## RbMgCrCl6 (P312), spins ferromagnetic
HSE06 results
maximum local spin moment: 2.959 μB